gaseous InMe(vinyl), name: methyl(vinyl)indium by B2GP-PLYP-D3(BJ)//ωB97X-D3(BJ) (remark: not checked against measurements) → IE_v 6.91 eV, adiabatic ionisation potential (AIP) 5.85 eV, vertical EA 0.91 eV, electron affinity (adiabatic) 1.39 eV, vertical detachment energy (VDE) of the anion 1.67 eV
surface reaction Al(N(CH₃)₂)Br₂(ads) → AlBr₂(ads) + N(CH₃)₂(ads) on the Al termination of Al₃Ti(110) by r2SCAN+rVV10//rev-vdW-DF2 (remark: this method puts whole depositions too far uphill) → ΔE_rxn (species adsorbed separately) 0.28 eV
the reaction cyclo[C(CH3)(O)CHCHCHCH]* → CH3C(O)CHCHCHCH* on Rh(211) by RPBE//rev-vdW-DF2 (remark: not checked against measurements) → ΔE_rxn (species adsorbed separately) -0.33 eV
the 180° domain wall on (31-40) in wurtzite AlN, an IDB* with a kink every 3½ cells, whose step moves those kinks, at -1% biaxial strain across the polar axis by HSE06 on r2SCAN+rVV10 geometries (remark: not checked against measurements) → domain-wall energy 289.9 mJ/m², domain-wall motion barrier per unit wall area 161.5 mJ/m²
reaction SeHI(g) + e⁻ → SeH⁺(g) + I(g) + 2e⁻ by PBE0-D3(BJ)//ωB97X-D3(BJ) (remark: not checked against measurements) → thermochemical threshold E_th(0 K) 11.57 eV
amorphous indium gallium zinc oxide with an atomic ratio of In:Ga:Zn = 1:3:2, Ga atom (bonded to 5 O; to 4 O without the defect; 2.48 Å from the defect) at interstitial H (charge -1; as a hydroxyl; nearest metals Ga at 2.4 Å, Ga at 2.5 Å, Zn at 2.6 Å, Zn at 2.7 Å and In at 2.8 Å) by r²SCAN (remark: not checked against measurements; a learned potential made the glass; metals trap two of the electrons, and in HSE06 such forms are almost never as stable as charge +1; without the cell's charged background, about 0.2 eV higher per unit of positive charge; with the core hole its sign may differ) → initial-state gallium 1s core-electron binding energy minus its mean value in the film without defects -0.19 eV, Ga 1s binding energy shift in the initial-state approximation, relative to the same atom without the defect -0.33 eV
solid InF₃ (R-3c), etch reaction InF3(s) + 2 pyridine(g) → InF3(py)2(g) (py = pyridine) by RPBE//r2SCAN+rVV10 (remark: only r2SCAN+rVV10 has a lab check's verdict) → overall reaction energy per atom removed 0.09 eV
amorphous Al₂O₃ with 7.2 OH/nm², bis(ethylcyclopentadienyl)ruthenium adsorbed, at a gas pressure of 10 Pa, in a 1.11 nm² simulation cell by transition-state theory on HSE06-D3(BJ)//r2SCAN+rVV10 (remark: not checked against measurements; includes a surface proton's move; one patch of a glass that a learned potential made; the slab has a lower form) → log10 of the equilibrium fractional coverage by the intact molecule at 250 °C, ignoring reactions -2.5
Pd₂Ca₂Ge (Fdd2), r2SCAN-relaxed structure, c < a < b by LAK + Boltzmann transport with a constant relaxation time (remark: the same calculation in r2SCAN missed its lab check on Hall coefficients for a constant mean free path; the mean Hall coefficient's sign depends on the scattering that is assumed; so anisotropic that a polycrystal's value can lie far from the mean) → 295 K ordinary Hall coeff. (low field, B along a, − for electrons, + for holes) 0.355 ×10⁻¹⁰ m³/C, ordinary R_H at 295 K (H ∥ b, low-field limit, negative if electron-like) -16.4 ×10⁻¹⁰ m³/C, R_H (ordinary, B → 0, B ∥ c, T = 295 K, negative if electron-like) 35.7 ×10⁻¹⁰ m³/C, direction-averaged ordinary low-field Hall coefficient R_H at 295 K (negative for electrons) 6.56 ×10⁻¹⁰ m³/C
N_O defect in a-In-Zn-O (In/Zn = 1/5), O site whose first shell was Zn (2.02, 2.04, 2.05 Å) and In (2.30 Å), electron chemical potential at the CBM, atomic chemical potentials set by ½N₂ and ½O₂ by HSE06 (relaxed in HSE06) (remark: a learned potential made the glass; not checked against measurements, and a related check on crystals missed; one site in one model) → formation energy in charge state +1 4.88 eV, formation energy in charge state 0 4.58 eV, formation energy in charge state -1 3.78 eV
amorphous InGaZnO4 of low density (5.24 g/cm³), O atom (bonded to 2 In and 1 Ga at 1.80 to 2.20 Å), defect-free, quenched sample 7 by r2SCAN with semicore states (remark: such values missed their lab check; a learned potential made the glass) → ¹⁷O C_Q 4.64 MHz
SiHI₂* dissociation into SiI₂* and H* on the Si-terminated C49-TiSi₂(021) surface (a < c < b) by harmonic transition-state theory on RPBE//rev-vdW-DF2 (remark: an adsorbate has partly split; a lower path, on which other bonds change too, may exist) → log10(k_rev/s⁻¹) at 300 °C, per site at unit coverages 8.1
adatom of H on free-standing monolayer WSe2 (2H) under 4% biaxial tension by rev-vdW-DF2 (remark: depends on the cell's size; the same atoms are lower as another defect; not checked against measurements) → binding energy of the free neutral atom to the sheet (positive if bound) 0.80 eV
oxidation of the Ge–Si bond in the SiGe cluster model Ge(SiH₃)₃-SiH₃ by HO₂⁻ in water, extra explicit H2O: 3, etchant: 1 mol/L, reaction type: multistep oxidation by r2SCAN-D4/SMD//B3LYP-D4 (remark: this method missed its lab check; the vibrations don't confirm a saddle) → activation free energy from the separated reactants to the first transition state (Si–O bond formation) at 25 °C 34.7 kJ mol⁻¹
the gas-phase dissociative electron attachment e⁻ + BBr3(SMe2) → BBr3⁻ + Me2S by PBE0-D3(BJ)//ωB97X-D3(BJ) (remark: not checked against measurements) → thermochemical threshold E_th(0 K) -0.04 eV
Ru2Si (Pnma), Si on Ru's site, the 4c Ru site whose nearest neighbor is Si at 2.44 Å by r²SCAN → relaxation volume in a 192-site supercell 0.9 Å^3, d_min(defect–Si) 2.51 Å, distance of the Si defect atom from the centre of its site 0.26 Å, Bader charge on the Si point-defect atom 0.27 e
cyclo[CH(SiH₃)CHCHCHCH](ads) on CoSi₂(110), Co/Si-terminated by RPBE//rev-vdW-DF2 (remark: the same calculation in rev-vdW-DF2 missed its lab check) → adsorption energy ΔE_ads (exothermic negative) -0.17 eV, ΔE_form with SiH₄, CH₄ and H₂ gases as the energy reference 6.50 eV
hexagonal GaN, nitrogen-nitrogen pair (Nᵢ–Nᵢ), charge +2, Cs symmetry, local vibrational mode: the 7th highest of 8 found about its light atoms, shared by the defect's N and N, in a phonon gap by r²SCAN (remark: the defect has a further local mode, which wasn't calculated) → modal KE fraction on the other defect N 0.47, mode kinetic energy fraction on one of the two defect N atoms 0.31, kinetic energy fraction of the mode localized on a Ga neighbor at 1.90 Å from the defect N 0.04, modal KE fraction (N neighbor, 1.36 Å from defect N) 0.04, inclination to the c axis of the motion of the other atom of the defect's nitrogen pair 90 °
β-phase Si₃N₄(0001) with surface group densities of 6.0 nm⁻² (NH₂) and 6.0 nm⁻² (NH), reaction N-H* + SiH2I2 → N-SiH2I* + HI (first ligand exchange), surface cell area 1.50 nm² by ωB97M-V//r2SCAN+rVV10 with a CCSD(T) cluster correction (remark: not checked against measurements) → adsorption energy before reaction (negative if bound) -0.65 eV, E(separated products) − E(separated reactants) -0.26 eV, energy of the adsorbed products relative to the separated reactants, before desorption -0.99 eV, energy cost of desorbing the gaseous product from the surface 0.74 eV
hydroxylated m-HfO₂(1̄11) (2.3 terminal OH nm⁻², 2.3 bridging OH nm⁻²), reaction O-H* + WF6 → O-WF5* + HF (first ligand exchange), surface cell area 1.31 nm² by r2SCAN+rVV10 (remark: other bonds change too) → zero-point energy correction to the adsorption energy before reaction 0.10 eV, zero-point energy correction to the reaction energy from the separated reactants to the separated products -0.05 eV
4H-SiC, boron at an interstitial site, total magnetic moment 0 μB for q = +1 and 1 μB for q = 0, metastable configuration at q = +1 by r2SCAN + one-dimensional multiphonon theory with HSE06 coupling (remark: one charge is never the lowest (negative U); other routes probably dominate; such values missed their lab check badly, and real capture can be far faster) → electron capture cross-section σ_n at 300 K via direct multiphonon emission, defect charge q = +1 before capture 1.8e-16 cm², hole trapping cross-section at 300 K, direct multiphonon mechanism, trap charge 0 before capture 5.7e-20 cm²
bare Pt(111) surface, surface Pt atom (bonded to 9 Pt, and to C and Mo of the adsorbate; 0.1 Å above the adsorbate-free surface's top heavy atom) beside the adsorbed product of the step Mo(CO)6 → Mo(CO)5* + CO*, surface coverage 0.94 nm⁻² by r2SCAN on r2SCAN+rVV10 geometries (remark: the program warned about the relaxation's electronic state; the product may have lower forms) → ground-state Bader charge of Pt -0.09 e, Bader atomic charge q(Pt) in the core-hole final state, hole charge counted -0.03 e
Ce-alloyed polar Pca2₁ HfO₂ with Ce on 25% of cation sites, fully relaxed, one Hf₂₄Ce₈O₆₄ SQS, uniform switching through the tetragonal P4_2/nmc structure by HSE06 on r2SCAN+rVV10 geometries (remark: the tetragonal structure is distorted) → computed band gap (at the transition state) 3.80 eV
reaction NbI₂(g) + e⁻ → NbI⁺(g) + I(g) + 2e⁻ by B2GP-PLYP-D3(BJ)//ωB97X-D3(BJ) (remark: not checked against measurements; includes a large, rough spin-orbit shift) → thermochemical threshold E_th(0 K) 10.59 eV
gas-phase dissociation ZrCl2(OMe)2⁺ → ZrCl2(OMe) + OCH3⁺ (rearranged) by ωB97M-V//ωB97X-D3(BJ) (remark: not checked against measurements) → fragmentation energy at 0 K 2.07 eV
neutral P atom interacting with a neutral Ni atom in vacuum, lowest-energy state found, with respect to the isolated atoms by scalar-relativistic LDA (remark: not checked against measurements) → pair potential V(r) at r = 1.8 Å -3.984 eV
Cu (Fm3̄m), interstitial-substitutional B-F pair (F on the Cu site), 108-atom host supercell by r²SCAN (remark: not checked against measurements; the lone B has another site of nearly the same energy; the interaction reaches far, so further shells and periodic images may matter; only an order of magnitude, with no vibrational entropy) → equilibrium log₁₀[c_pair/(c_1 c_2)] in dilute solution at 100 °C (c_1 and c_2 for unpaired atoms, all concentrations per host atom) 12.8, equilibrium log₁₀[c_pair/(c_1 c_2)] in dilute solution at 400 °C (c_1 and c_2 for unpaired atoms, all concentrations per host atom) 6.8
V_N in an amorphous-HfO₂ stack between TiN(001) electrodes, 4.2 Å into the electrode, measured from interface 1, bonded to 6×Ti, 8.6×10¹³/cm² by PBEsol (remark: one site in one model; not checked against measurements) → ΔE_f at the gate-electrode Fermi level, N₂ molecules as reference 2.71 eV
fluorine substituting for oxygen in amorphous indium gallium zinc oxide (In:Ga:Zn = 2:2:1), in place of an O atom that had three In nearest neighbors at 2.05, 2.07 and 2.14 Å by DD-PBE0 (remark: a learned potential made the glass; not checked against measurements; one site in one model; includes a lasting rearrangement of the glass) → (1+/1-) defect level below the bottom of the conduction band -0.47 eV
first intermediate in the aqueous cleavage of the Si-O bond of Si(OH)F2-OSiH3 (a cluster model of SiO2) by F⁻, 6 further explicit waters, etchant at 1 mol/L, associative path; at this point: adduct by ωB97M-V/SMD//B3LYP-D4 → Wiberg index of the scissile Si–O bond to the leaving group 0.65, IAO charge on the central Si atom 1.99 e, IAO-derived partial atomic charge on the O being displaced -1.01 e
bare Ru(0001), dicarbonyl(cyclopentadienyl)(ethyl)ruthenium adsorbed on a full inhibitor layer of acetylacetone (enol) (bound by Hacac → C5H7O2* + ½ H2; 2.5 per nm²), 1.57 nm² cell by rev-vdW-DF2//r2SCAN+rVV10 (remark: not checked against measurements) → adsorption energy of the intact molecule, negative when bound -0.69 eV
amorphous indium gallium zinc oxide with an atomic ratio of In:Ga:Zn = 10:1:1, O atom (bonded to 3 In and 1 Zn; 3.79 Å from the defect) at interstitial H (charge +1; as a hydroxyl; nearest metals In at 2.6 Å, In at 2.7 Å, In at 2.8 Å, Ga at 3.0 Å and In at 3.2 Å) by HSE06 on r2SCAN geometries (remark: such values missed their lab check; a learned potential made the glass) → ¹⁷O C_Q 2.78 MHz